First-principles data

linear response in r2SCAN gives Al3 Ga1 (Pm-3m) an electron-phonon coupling λ of 0.534.
linear response in r2SCAN gives C2 Hf3 N2 Nb1 (R-3m) an electron-phonon coupling λ of 0.73.
linear response in r2SCAN gives In4 Li1 Pd3 (Im-3m) an electron-phonon coupling λ of 0.53.
linear response in r2SCAN gives Ir2 Si1 Zr1 (Cmcm) an electron-phonon coupling λ of 0.46.
linear response in r2SCAN gives Cr3Si-type Nb₃Rh an electron-phonon coupling λ of 0.413.
linear response in r2SCAN gives B2 Ni5 Zr1 (Immm) an electron-phonon coupling λ of 0.21.
linear response in r2SCAN predicts that Al2 B2 Ru1 Tc2 (Cmmm) (spin-orbit: if heavy) has an electron-phonon coupling λ of 0.35.
linear response in r2SCAN gives N4 Sc1 Zr4 (I4/m) an electron-phonon coupling λ of 0.73.
linear response in r2SCAN gives Ge4 Hf1 Sc1 (Amm2) an electron-phonon coupling λ of 0.32.
linear response in PBEsol gives Ni3 Sn7 (Im-3m) an electron-phonon coupling λ of 0.645.
linear response in r2SCAN predicts that C3 Nb2 Zr2 (R-3m) (spin-orbit: if heavy) has an electron-phonon coupling λ of 0.32.
linear response in r2SCAN gives Ru5 Y1 Zr4 (P4/mmm) an electron-phonon coupling λ of 0.12.